Computed values

r2SCAN run on wurtzite GaN, F replacing N adjacent to P replacing N (F_N–P_N), Cs geometry, charge q = +2 finished: mean P–Ga distance over 4 neighbors of the defect P atom in a 72-site cell with one k-point = 2.202 angstrom, mean F–Ga distance over 4 neighbors of the defect F atom in a 72-site cell with one k-point = 2.194 angstrom, total spin moment m_spin = 0 μB